* bare α-Al2O3(1-102), etch step *OH + *OH → *O + H2O(g) (H2O forming from OH and a neighbouring OH; once the site has reacted with 2 HF), 1.22 nm² cell: transition-state theory on r2SCAN+rVV10 (remark: not checked against measurements; the initial surface may have a lower form; the products lie above the transition state) log10 of the barrier-crossing rate constant in s⁻¹ at 25 °C -13.0, log10 of the barrier-crossing rate constant in s⁻¹ at 250 °C -1.6, log10 of the barrier-crossing rate constant in s⁻¹ at 600 °C 4.6